Simulation summary

compound; space group; system; method; remark; mean radial displacement of the defect's first coordination shell (positive outward) [Å]; maximum atomic displacement in the host lattice [Å]
HfWO5; No. 51; neutral W-site vacancy, 28-atom cell; DFT (PBE); -; 0.145; 0.360
ordered Mg0.5Zn0.5O; No. 156; neutral Zn-site vacancy (site 2 of 3), 36-atom cell; DFT (PBEsol); -; 0.303; 0.437
delta′-Ti2N; -; neutral Ti-site vacancy, 30-atom cell; DFT (PBEsol); -; 0.033; 0.118
MnNiF4; No. 65; neutral F-site vacancy (next to 1 Mn and 2 Ni), 24-atom cell; DFT (PBEsol); not the ground state; 0.045; 0.162
MoOSe; No. 198; neutral Se-site vacancy, 24-atom cell; DFT (PBEsol); -; 0.153; 0.629
WTiMo2Te8; No. 8; neutral Mo-site vacancy, 24-atom cell; rVV10; -; 0.016; 0.477
ordered In0.4Al0.6Sb0.2As0.8; No. 1; neutral Sb antisite on the Al site (site 1 of 3), 30-atom cell; DFT (PBE); -; 0.266; 0.333
ordered YSc1.5Al0.5N3; No. 12; neutral Sc-site vacancy (site 2 of 2), 36-atom cell; DFT (PBE); -; 0.149; 0.237